First-principles data

WTaKO₆ in Ima2
functional: DFT-r2SCAN
density: 5.88 g/cm³
energy above competing phases: -10 meV/atom
cohesive energy: 6.45 eV/atom

MgRbSb in P4/nmm
functional: DFT-r2SCAN
density: 3.75 g/cm³
energy above competing phases: -114 meV/atom
cohesive energy: 2.41 eV/atom

Pt₄Rh₄B in I4/mmm
functional: DFT-r2SCAN
density: 15.91 g/cm³
cohesive energy: 5.70 eV/atom
states at Fermi level: 0.93 per eV per atom

SnRb₂Br₅Cl in I4mm
functional: r2SCAN+rVV10
density: 4.14 g/cm³
energy above competing phases: 3 meV/atom
cohesive energy: 2.98 eV/atom

SnS₂ in P-3m1
functional: DFT-PBE
density: 3.66 g/cm³
energy above competing phases: -44 meV/atom
cohesive energy: 3.48 eV/atom
lab value: SnS2 (berndtite, P-3m1): density = 4.5 g/cm³ (synthetic)

ZnTi₅Sb₃ in P6₃/mcm
functional: DFT-PBE
density: 6.89 g/cm³
energy above competing phases: -65 meV/atom
cohesive energy: 4.47 eV/atom
states at Fermi level: 0.56 per eV per atom

AgTl₃Se₂ in P2₁/c
functional: r2SCAN+rVV10
density: 8.88 g/cm³
energy above competing phases: 30 meV/atom
cohesive energy: 2.94 eV/atom

LiSO3F in C2/m
functional: rev-vdW-DF2
density: 2.26 g/cm³
energy above competing phases: -32 meV/atom

Rh₅Mn₄Ge in R-3m
functional: r2SCAN+rVV10
density: 9.74 g/cm³
energy above competing phases: -8 meV/atom
cohesive energy: 5.23 eV/atom
states at Fermi level: 0.32 per eV per atom

perovskite ScHoO₃
functional: DFT-PBE
density: 6.92 g/cm³
energy above competing phases: 36 meV/atom

Mg₃Sb₂ in P-3m1
functional: DFT-r2SCAN
density: 4.01 g/cm³
cohesive energy: 2.54 eV/atom
lab value: density = 3.99 g/cm³

GaAsH₂ in P2₁3
functional: DFT-r2SCAN
density: 3.68 g/cm³
energy above competing phases: 166 meV/atom
cohesive energy: 2.66 eV/atom

LaTaN3 in Pbam
functional: DFT-r2SCAN
density: 8.78 g/cm³
cohesive energy: 6.61 eV/atom

delafossite ScAgO₂
functional: DFT-r2SCAN
density: 5.57 g/cm³
energy above competing phases: -32 meV/atom
cohesive energy: 5.64 eV/atom

Zn₃Na₂CsAs₃ in P6₃/mcm
functional: DFT-r2SCAN
density: 4.27 g/cm³
energy above competing phases: 73 meV/atom
cohesive energy: 2.24 eV/atom

Co₄CaO₅ in R-3m
functional: r2SCAN+U
density: 5.67 g/cm³